Calculated properties

- Ti₃SiN in Cmcm, (010)-oriented surface, terminated by half a plane of Si over half a plane of Si and 2 Ti: r2SCAN electron work function 4.82 eV
- wurtzite AlN in P6₃mc, complex formed by C at the N position and Hf at the Al position (C_N–Hf_Al): HSE06 (remark: C_N(+5) may not be converged) binding energy of the complex (energy released on pairing) for Fermi level at the valence band maximum -1.24 eV
- Suzuki-type Na₆CdCl₈, Cd self-interstitial (Cdᵢ): HSE06 (remark: further charges may be stable) (+1/+2) thermodynamic transition level above the valence band edge 3.48 eV, (+1/+2) thermodynamic transition level below the conduction band edge 2.12 eV, (0/+1) thermodynamic transition level above the valence band edge 3.66 eV, (0/+1) thermodynamic transition level below the conduction band edge 1.94 eV
- BaAgSeF in P4/nmm, neutral Se vacancy defect (v_Se), Se-rich: r2SCAN unrelaxed E_form 3.20 eV, change in net magnetic moment 0.0 μ_B
- AlTaO₄ in I4₁md: r2SCAN with HSE06 band edges (remark: only lower bounds) p-type limit of E_F − E_V 1.62 eV, E_C − E_F at the n-type dopability limit 0.22 eV
- Sr₄Ru₃O₁₀ in Cmce, (001)-oriented surface, terminated by 3 O over Sr₄Ru₃O₄: r2SCAN site-projected magnetic moment of the outermost Ru atoms 1.08 μ_B
- CdZnTe₂ in Cm, Cd vacancy defect (v_Cd), site 2a at 0.24 0 0.91: r2SCAN+rVV10 with HSE06 band edges (remark: further charges may be stable) unpaired-electron count n_unp at a net charge of 0 0.00, unpaired-electron count n_unp at a net charge of -1 1, unpaired-electron count n_unp at a net charge of -2 0.00
- BaGa₂Si₂O₈ in C2/c, (111̄)-oriented surface, terminated by O over GaSi, 2 O and 4 O, from the bulk band edges: r2SCAN electron affinity (EA) 2.25 eV